Simulation summary

Crystal & Case & Functional & Result \\
\hline
bare α-Al2O3(0001) & recoil ejection of Al from the surface, kick along the outward normal to the Al atom, which has 3 Al-O bonds to the surface and is outermost, 1.37 nm² cell at 0 K, one trajectory after a recoil of 16.96 eV & r2SCAN molecular dynamics & out-of-plane kinetic energy of the aluminum atom at 51.98 fs 2.41 eV; out-of-plane kinetic energy of the aluminum atom at 63.35 fs 1.92 eV \\
pristine Al(100) & recoil ejection of Al from the surface, kick 50° from the outward normal at a random open azimuth to the Al atom, which has 8 Al-Al bonds to the surface and is outermost, 1.27 nm² cell at 0 K, one trajectory after a recoil of 7.923 eV & r2SCAN molecular dynamics & out-of-plane kinetic energy of the aluminum atom at 81.27 fs 1.39 eV; out-of-plane kinetic energy of the aluminum atom at 98.91 fs 0.86 eV; out-of-plane kinetic energy of the aluminum atom at 121.01 fs 0.54 eV \\